DFT results

Formula; Space group; Theory; Result
K2AgCuF6; Fm-3m; r²SCAN+U; "mean Bader effective charge Q_B of K 0.91 e; mean Bader effective charge Q_B of Ag 1.02 e; mean Bader effective charge Q_B of Cu 1.59 e; mean Bader effective charge Q_B of F -0.74 e"
Pd₃MnSb; P4/mmm; r²SCAN; "average Bader volume of Mn 11.1 Å³; average Bader volume of Pd 17.5 Å³; average Bader volume of Sb 19.5 Å³"
IrNb₂Si₂; C2/m; r²SCAN; ρλ product along the least favorable axis 33.5 ×10⁻¹⁶ Ω m²
Zn₃Cu₂Mg; P6₃/mmc; r²SCAN; ρλ product along the least favorable axis 12.6 ×10⁻¹⁶ Ω m²
RhPdZnAl; P4mm; r²SCAN; "electric field gradient (EFG) V_zz at zinc nuclei 0.35 ×10²¹ V/m²; EFG asymmetry (Zn) 0.00; Zn quadrupolar coupling constant C_Q (absolute value) 1.02 MHz; highest NQR transition frequency for Zn 0.307 MHz; electric field gradient (EFG) V_zz at aluminum nuclei 0.31 ×10²¹ V/m²; EFG asymmetry (Al) 0.00"
CuPt₄; R3̄m; r²SCAN; "average Bader volume of Pt 15.6 Å³; average Bader volume of Cu 10.7 Å³"
Ni₃TeO₆; R3̄; r²SCAN+U shifted to the HSE06 gap; "refractive index at 589 nm (E ⊥ c) 2.07; refractive index at 589 nm for light polarized along c 2.05"
Ta₂Se; P4/nmm; r²SCAN+rVV10; "5d-projected local density of states at the Fermi level per eV per tantalum atom 0.80; 4p-projected local density of states at the Fermi level per eV per selenium atom 0.13"
Zn₄Au₅Ni; P4/mmm; r²SCAN; "450 nm reflectance 57 %; 550 nm reflectance 74 %; 633 nm reflectance 77 %; 650 nm reflectance 78 %"
Y2Ir2Cu; Immm; r²SCAN; "ε_1 at 633 nm 1.5; optical dielectric constant (imaginary part, 633 nm) 17"
CaCoZn3; Cmcm; r²SCAN; "average Bader volume of Ca 14.1 Å³; average Bader volume of Co 15.6 Å³; average Bader volume of Zn 18.4 Å³"
BiGa₅Zn; P4/mmm; r²SCAN; "absorption cross section per particle volume (C_abs/V) for a small sphere immersed in water, 400 to 700 nm 4.5 μm²/μm³; absorption cross section per particle volume (C_abs/V) for a small sphere immersed in water, 700 to 1350 nm 1.1 μm²/μm³"
Na₂NiV₂O₄F₆·2H₂O; P2₁/c; r²SCAN+U; "C44 33.5 GPa; C55 17.6 GPa; C66 32.2 GPa; C15 7.1 GPa; C25 1.1 GPa; C35 3.4 GPa"
Cs2CeAg2Te4; C2/m; r²SCAN + SOC; "spin-splitting energy ΔE (VB) 0.00 meV; spin-splitting coefficient α_VB 0.00 eV Å; conduction-band spin splitting Δ_c 0.00 meV; spin-splitting coefficient α for conduction electrons 0.00 eV Å"
PdPt2In4; R-3m; r²SCAN; "450 nm reflectance 52 %; 550 nm reflectance 58 %; 633 nm reflectance 61 %; 650 nm reflectance 62 %"
ThSr₄N₄; C2/m; r²SCAN; calculated band gap 0.00 eV